Computed values

| formula | space group | case | lab value | functional | remark | result |
|---|---|---|---|---|---|---|
| K2NbO6Ta | P4mm, no. 99 | +2% biaxial strain parallel to (001) | - | vdW-DF-C09 | doubtful | hole effective mass (harmonic mean over directions) 1.458 m₀; strain energy Es 13.36 meV atom⁻¹; average in-plane normal stress (+ tensile, − compressive) 8.310 GPa |
| LiNaNb2O6 | R3, no. 146 | ε_biax = +1.6% in the (11-20) plane, all other strains zero | - | GGA-PBE | doubtful | hole effective mass (harmonic mean over directions) 3.143 m₀ |
| Bi2Sb2Se3STe2 | Cm | - | - | r²SCAN+rVV10 | - | hole effective mass (harmonic mean over directions) 0.164 m₀ |
| CuI (copper(I) iodide) | P3m1, no. 156 | - | CuI (γ, F-43m): hole mass 1.4 m_e | r²SCAN+D3(BJ) | - | hole effective mass (harmonic mean over directions) 0.723 m₀ |
| C2SiTi | P3m1, no. 156 | - | - | revTPSS | doubtful | hole effective mass (harmonic mean over directions) 1.897 m₀ |
| Ga2O3 | P3121 | - | - | vdW-DF-C09 | doubtful | hole effective mass (harmonic mean over directions) 2.576 m₀ |
| Al2AsGaP2 | P3m1, no. 156 | - | - | GGA-PBE | - | hole effective mass (harmonic mean over directions) 0.211 m₀ |
| H2NbO6Ta | R-3, no. 148 | - | - | r²SCAN+rVV10 | - | hole effective mass (harmonic mean over directions) 0.769 m₀ |
| Ge2LaNaO6 | I-42m, no. 121 | - | - | WC | doubtful | hole effective mass (harmonic mean over directions) 1.971 m₀ |
| CdMgTe2 | P3m1, no. 156 | ε_biax = +1.5% in the (0001) plane, all other strains zero | - | GGA-PBEsol | - | hole effective mass (harmonic mean over directions) 0.406 m₀; strain energy Es 3.796 meV atom⁻¹; average in-plane normal stress (+ tensile, − compressive) 1.256 GPa |
| CdS2Zn | P-4m2, no. 115 | - | - | PBEsol+U | - | hole effective mass (harmonic mean over directions) 0.340 m₀ |
| MgTe4Zn3 | P3m1, no. 156 | - | - | GGA-PBE | - | hole effective mass (harmonic mean over directions) 0.246 m₀ |